Calculated properties

rev-vdW-DF2 predicts that the band of the antisymmetric C-H stretch of CH3 bonded to N (the higher in wavenumber of 2 such; 2 modes per cell) at the reacting site after the step N-H* + Hf(NEtMe)4 → N-Hf(NEtMe)3* + HNEtMe on α-cristobalite SiO2(101) slab bearing 4.9 NH2 per square nanometer of surface (cell covering 1.6 square nanometres) (remark: such values missed their lab check in r2SCAN+rVV10; one of several forms of this termination; the product may have lower forms) has a harmonic freq. (intensity-weighted avg.) of 2986 cm⁻¹.

r²SCAN predicts that tellurium at a substitutional site paired with oxygen in an interstitial position in diamond cubic Si (charge 0, Cs symmetry, local vibrational mode: the 2nd highest of 2, mostly of atoms other than the defect's O) (remark: a nearby empty level may soften the modes too much) has an ω_harm of 633 cm⁻¹, a harmonic wavenumber for a supercell of 64 lattice sites with single-k-point sampling of 643 cm⁻¹ and a harmonic vibrational frequency with ¹⁸O substituted for ¹⁶O at the defect O atom of 631 cm⁻¹.

GGA-PBEsol predicts that the band of the rock of NH2 bonded to Si (mixed with the bend of NH bonded to two Si; 7 modes per cell) at the reacting site before the step N-MoF5* + NH3 → N-MoF4(NH2)* + HF (earlier: MoF6 binds at N-H and loses F as HF; one surface proton had also moved) on β-phase Si3N4 (0001) surface with areal densities of 6.0 NH2/nm² and 6.0 NH/nm² (cell covering 1.5 square nanometres) (remark: such values missed their lab check in r2SCAN+rVV10; less sure, as it couples to atoms that were held) has a harmonic freq. (intensity-weighted avg.) of 836 cm⁻¹.

HSE06 at r2SCAN's lattice predicts that a missing hafnium atom paired with hydrogen in an interstitial position in m-HfO2 (charge -1, at a 3-fold site of O, C1 symmetry, local vibrational mode: the 2nd highest of 3, shared by the defect's O and H) (remark: its lab check passed, but had no case like this; the structure may be metastable in r2SCAN; the structure changed as it relaxed) has an ω_harm of 988 cm⁻¹.